First-principles data

AgMgN (F-43m, #216); PET-OMat-S (machine-learned potential); formation energy: 0.21 eV per atom
Al4NiRu (I4/mmm, #139), ε_biax = -1% in the (001) plane; GGA-PBE; density of states within about 0.2 eV of the Fermi level: 0.446 states/eV per atom
Cr2Fe2TiZr (Amm2, #38), ε_biax = -1% in the (010) plane; GGA-PBE; theoretical band gap: 0.00 eV
IrRu (P-6m2, #187), ε_biax = -1.2% in the (0001) plane; GGA-PBE; density of states within about 0.2 eV of the Fermi level: 0.972 states/eV per atom; mean Fermi velocity: 5.165 10⁵ m/s; mean in-plane stress, positive in tension: -8.423 GPa
NbO8TaZr2 (P-4m2, #115); r²SCAN (remark: doubtful); density of states within about 0.4 eV of the Fermi level: 0.516 states/eV per atom
O6Si2Zr (Immm, #71); HSE; theoretical band gap: 3.63 eV
Hg2STe (P-4m2, #115); Stillinger-Weber (force field); lowest optical phonon at the zone centre (negative if imaginary): 63.89 cm⁻¹
AuGeSc (P4/nmm, #129); GGA-PBE; theoretical band gap: 0.00 eV
SSeW, two-dimensional crystal; HSE; theoretical band gap: 0.00 eV
AsNb2P (Imm2, #44); GGA-PBE; bulk modulus: 174 GPa
Bi6Ca5V2 (Pbam, #55); GGA-PBE; net magnetic moment: 0.27 μB per atom
GeO4Si (P63, #173); GGA-PBEsol (remark: doubtful: it includes the strain energy of another functional's geometry); formation energy: -2.16 eV per atom